According to r2SCAN, the (001) face of orthorhombic barium monosilicide (Cmcm) (BaSi termination above BaSi) has a perpendicular relaxation of the outermost barium atoms away from the slab's central plane of 0.33 Å and a perpendicular relaxation of the outermost silicon atoms away from the slab's central plane of -0.12 Å.

At the r2SCAN level, the (001) face of monoclinic CuYZn (C2/m) (YCu termination above Zn) shows a perpendicular relaxation of the outermost copper atoms away from the slab's central plane of -0.34 Å and a perpendicular relaxation of the outermost yttrium atoms away from the slab's central plane of -0.05 Å.

According to r2SCAN, the (001) surface of Lu2Si2O7 (P21/c) (ending in half a plane of O over Si, O, Lu, O, O, O, Lu, O, Si and 2 O) has a perpendicular relaxation of the outermost oxygen atoms away from the slab's central plane of -0.10 Å.

At the r2SCAN level, the (001) face of monoclinic bismuth tungstate (C2/m) (Bi termination above O) shows a perpendicular relaxation of the outermost bismuth atoms away from the slab's central plane of -0.29 Å.

According to r2SCAN, the (100) face of triclinic Al4O9Sr3 (P-1) (O termination above Sr) has a perpendicular relaxation of the outermost oxygen atoms away from the slab's central plane of -0.09 Å.

According to r2SCAN, the (10-10) surface of Co2Al5 (P63/mmc) (ending in half a plane of Al over Al) has a perpendicular relaxation of the outermost aluminum atoms away from the slab's central plane of -0.02 Å.

At the r2SCAN+rVV10 level, the (011) face of orthorhombic Ca2Se3Sn (Immm) (half a layer of Sn termination above Se) shows a perpendicular relaxation of the outermost tin atoms away from the slab's central plane of -0.16 Å.

According to r2SCAN+rVV10, the (-111) surface of AuP10 (P-1) (ending in Au2P over 2 P) has a perpendicular relaxation of the outermost gold atoms away from the slab's central plane of -0.44 Å and a perpendicular relaxation of the outermost phosphorus atoms away from the slab's central plane of 0.06 Å.

At the r2SCAN+rVV10 level, the (101) face of monoclinic Al2As4Sr3 (C2/c) (Al termination above As) shows a perpendicular relaxation of the outermost aluminum atoms away from the slab's central plane of -0.72 Å.

At the r2SCAN level, the (100) face of orthorhombic Cu2Lu2O5 (Pna2_1) (half a layer of O termination above Cu, Lu, half a layer of O, O, 2 O, Lu, Cu, Cu, Lu, 2 O, O, 2 O, Lu, Cu, Cu, Lu, 2 O, O, 2 O, Lu, Cu, Cu, Lu, 2 O and O) shows a perpendicular relaxation of the outermost oxygen atoms away from the slab's central plane of -0.11 Å.

At the r2SCAN level, the (001) face of orthorhombic hafnium monosilicide (Cmcm) (HfSi termination above HfSi) shows a perpendicular relaxation of the outermost hafnium atoms away from the slab's central plane of -0.16 Å and a perpendicular relaxation of the outermost silicon atoms away from the slab's central plane of 0.11 Å.

According to r2SCAN, the (001) face of monoclinic C3N2Zr6 (C2/m) (half a layer of N termination above 3 Zr) has a perpendicular relaxation of the outermost nitrogen atoms away from the slab's central plane of -0.30 Å.

At the r2SCAN level, the (110) surface of Ca4MgRh (C2/c) (ending in Mg over Ca) shows a perpendicular relaxation of the outermost magnesium atoms away from the slab's central plane of 0.12 Å.

At the r2SCAN+rVV10 level, the (0001) face of rhombohedral Bi2Sn3Te6 (R-3m) (Te termination above Bi) shows a perpendicular relaxation of the outermost tellurium atoms away from the slab's central plane of -0.01 Å.

At the r2SCAN level, the (110) face of orthorhombic N4Ti3V (Cmmm) (half a layer of Ti termination above 2 N) shows a perpendicular relaxation of the outermost titanium atoms away from the slab's central plane of -0.30 Å.

According to r2SCAN, the (103) face of tetragonal Ba2Cu3O6Tm (P4/mmm) (O termination above O and O) has a perpendicular relaxation of the outermost oxygen atoms away from the slab's central plane of -0.54 Å.

According to r2SCAN+rVV10, the (10-11) face of rhombohedral CsS2Sm (R-3m) (half a layer of Cs termination above S) has a perpendicular relaxation of the outermost cesium atoms away from the slab's central plane of 0.34 Å.

According to r2SCAN, the (010) face of monoclinic LaO6PtSr2 (P2_1/c) (O termination above O and Sr) has a perpendicular relaxation of the outermost oxygen atoms away from the slab's central plane of -0.62 Å.

At the r2SCAN level, the (111) face of orthorhombic BCoFe (Fmmm) (Fe termination above B) shows a perpendicular relaxation of the outermost iron atoms away from the slab's central plane of -0.03 Å.

According to r2SCAN, the (110) face of tetragonal B2Ir5Sc2V (P4/mbm) (half a layer of V termination above ScIr2) has a perpendicular relaxation of the outermost vanadium atoms away from the slab's central plane of -0.01 Å.

At the r2SCAN level, the (103) face of tetragonal praseodymium oxytelluride (I4/mmm) (O termination above Pr2Te) shows a perpendicular relaxation of the outermost oxygen atoms away from the slab's central plane of -0.04 Å.

At the r2SCAN level, the (100) face of triclinic CuMo3S4 (P-1) (S termination above Cu) shows a perpendicular relaxation of the outermost sulfur atoms away from the slab's central plane of 0.19 Å.

According to r2SCAN, the (010) face of orthorhombic K2HgCl4·H2O (Pbam) (KCl2 termination above K) has a perpendicular relaxation of the outermost chlorine atoms away from the slab's central plane of -0.03 Å and a perpendicular relaxation of the outermost potassium atoms away from the slab's central plane of -0.26 Å.

At the r2SCAN level, the (110) face of tetragonal B2GeMg2Rh5 (P4/mbm) (half a layer of Ge termination above MgRh2) shows a perpendicular relaxation of the outermost germanium atoms away from the slab's central plane of -0.22 Å.

According to r2SCAN+rVV10, the (11-2) face of monoclinic Bi4S9Sb2 (C2/c) (3 S termination above 3 S and Bi4Sb2) has a perpendicular relaxation of the outermost sulfur atoms away from the slab's central plane of 0.01 Å.

At the r2SCAN+U level, the (10-1) face of triclinic BaF6Mo (P-1) (F termination above F, F and BaMo) shows a perpendicular relaxation of the outermost fluorine atoms away from the slab's central plane of -0.01 Å.

At the r2SCAN+rVV10 level, the (100) face of orthorhombic GaP3Sr3 (Cmce) (2 Sr termination above 2 P) shows a perpendicular relaxation of the outermost strontium atoms away from the slab's central plane of -0.07 Å.

According to r2SCAN, the (10-11) face of trigonal Al2Co3Mn (P-3m1) (half a layer of Mn2Al termination above 3 Co) has a perpendicular relaxation of the outermost manganese atoms away from the slab's central plane of 0.00 Å and a perpendicular relaxation of the outermost aluminum atoms away from the slab's central plane of -0.05 Å.

At the r2SCAN+rVV10 level, the (010) surface of AgCd2InS4 (Cm) (ending in AgCd2InS4 over AgCd2InS4) shows a perpendicular relaxation of the outermost silver atoms away from the slab's central plane of -0.61 Å and a perpendicular relaxation of the outermost indium atoms away from the slab's central plane of -0.55 Å.

At the r2SCAN level, the (100) face of tetragonal Co8Zn (I4/mmm) (half a layer of Co2Zn termination above 3 Co) shows a perpendicular relaxation of the outermost cobalt atoms away from the slab's central plane of -0.23 Å and a perpendicular relaxation of the outermost zinc atoms away from the slab's central plane of 0.01 Å.

At the r2SCAN level, the (100) face of tetragonal Co2InU2 (P4/mbm) (U termination above Co) shows a perpendicular relaxation of the outermost uranium atoms away from the slab's central plane of -0.09 Å.

According to r2SCAN, the (100) face of monoclinic Mg2N3Ta (C2/c) (MgN termination above TaN) has a perpendicular relaxation of the outermost nitrogen atoms away from the slab's central plane of -0.11 Å and a perpendicular relaxation of the outermost magnesium atoms away from the slab's central plane of -0.30 Å.